{"formula": "Ta4SiC2", "sg": "Cmcm", "xc": "r2SCAN", "average QTAIM atomic volume of Ta [Å³]": 13.3, "average QTAIM atomic volume of Si [Å³]": 17.8, "average QTAIM atomic volume of C [Å³]": 11.4}
{"formula": "LiSrCeS3", "sg": "Pnma", "xc": "r2SCAN", "average QTAIM atomic volume of Li [Å³]": 3.2, "average QTAIM atomic volume of Sr [Å³]": 18.9, "average QTAIM atomic volume of Ce [Å³]": 20.3, "average QTAIM atomic volume of S [Å³]": 30.9}
{"formula": "Mg5Au2Sn2", "sg": "Cmce", "xc": "r2SCAN", "average QTAIM atomic volume of Mg [Å³]": 7.0, "average QTAIM atomic volume of Au [Å³]": 36.6, "average QTAIM atomic volume of Sn [Å³]": 44.6}
{"formula": "IrNb4Se10", "sg": "P-1", "xc": "r²SCAN+rVV10", "average QTAIM atomic volume of Ir [Å³]": 17.1, "average QTAIM atomic volume of Nb [Å³]": 13.5, "average QTAIM atomic volume of Se [Å³]": 26.8}
{"formula": "Y4SeS5", "sg": "Immm", "xc": "r²SCAN+rVV10", "average QTAIM atomic volume of Y [Å³]": 14.8, "average QTAIM atomic volume of Se [Å³]": 31.1, "average QTAIM atomic volume of S [Å³]": 31.0}
{"formula": "SrGa4S7", "sg": "Pmn21", "xc": "r2SCAN", "average QTAIM atomic volume of Sr [Å³]": 22.8, "average QTAIM atomic volume of Ga [Å³]": 12.2, "average QTAIM atomic volume of S [Å³]": 29.6}
{"formula": "La4GeSb2", "sg": "I-42d", "xc": "r²SCAN+rVV10", "average QTAIM atomic volume of La [Å³]": 25.4, "average QTAIM atomic volume of Ge [Å³]": 36.0, "average QTAIM atomic volume of Sb [Å³]": 41.1}
{"formula": "Ni5SiTe2", "sg": "I4/mmm", "xc": "r²SCAN+rVV10", "average QTAIM atomic volume of Ni [Å³]": 11.1, "average QTAIM atomic volume of Si [Å³]": 10.9, "average QTAIM atomic volume of Te [Å³]": 29.0}
{"formula": "LaYC3", "sg": "I213", "xc": "r2SCAN", "average QTAIM atomic volume of La [Å³]": 20.3, "average QTAIM atomic volume of Y [Å³]": 15.7, "average QTAIM atomic volume of C [Å³]": 14.0}
{"formula": "CsGaBP2O8(OH)", "sg": "P21/c", "xc": "r2SCAN", "average QTAIM atomic volume of Cs [Å³]": 34.8, "average QTAIM atomic volume of Ga [Å³]": 6.7, "average QTAIM atomic volume of H [Å³]": 3.1, "average QTAIM atomic volume of B [Å³]": 1.1, "average QTAIM atomic volume of P [Å³]": 2.8, "average QTAIM atomic volume of O [Å³]": 15.2}
{"formula": "CaNiOs2O8", "sg": "Cmmm", "xc": "r²SCAN+U", "average QTAIM atomic volume of Ca [Å³]": 10.9, "average QTAIM atomic volume of Ni [Å³]": 8.8, "average QTAIM atomic volume of Os [Å³]": 10.7, "average QTAIM atomic volume of O [Å³]": 12.3}
{"formula": "MgGa", "sg": "Cmcm", "xc": "r2SCAN", "average QTAIM atomic volume of Mg [Å³]": 7.3, "average QTAIM atomic volume of Ga [Å³]": 32.2}
{"formula": "strontium cobalt tungstate (Sr2CoWO6)", "sg": "P-1", "xc": "r²SCAN+U", "average QTAIM atomic volume of Sr [Å³]": 15.8, "average QTAIM atomic volume of Co [Å³]": 8.8, "average QTAIM atomic volume of W [Å³]": 8.3, "average QTAIM atomic volume of O [Å³]": 12.7}
{"formula": "lithium ditellurite (Li2Te2O5)", "sg": "P21/c", "xc": "r²SCAN+rVV10", "average QTAIM atomic volume of Li [Å³]": 3.1, "average QTAIM atomic volume of Te [Å³]": 18.8, "average QTAIM atomic volume of O [Å³]": 15.5}
{"formula": "TiPd12Al3", "sg": "P4/mmm", "xc": "r2SCAN", "average QTAIM atomic volume of Ti [Å³]": 9.5, "average QTAIM atomic volume of Pd [Å³]": 16.8, "average QTAIM atomic volume of Al [Å³]": 7.4}
{"formula": "Sr2PtZn3Ga4", "sg": "P-4m2", "xc": "r2SCAN", "average QTAIM atomic volume of Sr [Å³]": 18.8, "average QTAIM atomic volume of Pt [Å³]": 26.1, "average QTAIM atomic volume of Zn [Å³]": 18.8, "average QTAIM atomic volume of Ga [Å³]": 20.2}
{"formula": "C22H32N6O6", "sg": "P-1", "xc": "r²SCAN+rVV10", "average QTAIM atomic volume of C [Å³]": 8.4, "average QTAIM atomic volume of H [Å³]": 5.4, "average QTAIM atomic volume of O [Å³]": 17.5, "average QTAIM atomic volume of N [Å³]": 13.3}
{"formula": "ZrTe6Cl6", "sg": "Pbcm", "xc": "r²SCAN+rVV10", "average QTAIM atomic volume of Zr [Å³]": 11.7, "average QTAIM atomic volume of Te [Å³]": 33.5, "average QTAIM atomic volume of Cl [Å³]": 30.3}
{"formula": "manganese(II) hexafluoroarsenate (Mn(AsF6)2)", "sg": "I-42d", "xc": "r²SCAN+U", "average QTAIM atomic volume of Mn [Å³]": 9.7, "average QTAIM atomic volume of As [Å³]": 5.1, "average QTAIM atomic volume of F [Å³]": 14.4}
{"formula": "Ca2Co5Si4", "sg": "Fmmm", "xc": "r2SCAN", "average QTAIM atomic volume of Ca [Å³]": 12.9, "average QTAIM atomic volume of Co [Å³]": 15.4, "average QTAIM atomic volume of Si [Å³]": 14.8}
{"formula": "Sr2ZnBi2", "sg": "Ibam", "xc": "r²SCAN+rVV10", "average QTAIM atomic volume of Sr [Å³]": 21.9, "average QTAIM atomic volume of Zn [Å³]": 18.0, "average QTAIM atomic volume of Bi [Å³]": 51.9}
{"formula": "Cs4Au2O", "sg": "C2/m", "xc": "r2SCAN", "average QTAIM atomic volume of Cs [Å³]": 38.1, "average QTAIM atomic volume of Au [Å³]": 46.6, "average QTAIM atomic volume of O [Å³]": 20.1}
{"formula": "ordered W0.25Mo0.75", "sg": "P4/mmm", "xc": "r2SCAN", "average QTAIM atomic volume of W [Å³]": 16.6, "average QTAIM atomic volume of Mo [Å³]": 15.4}
{"formula": "Sr2ZnPtO6", "sg": "R-3", "xc": "r2SCAN", "average QTAIM atomic volume of Sr [Å³]": 15.7, "average QTAIM atomic volume of Zn [Å³]": 8.0, "average QTAIM atomic volume of Pt [Å³]": 10.9, "average QTAIM atomic volume of O [Å³]": 12.3}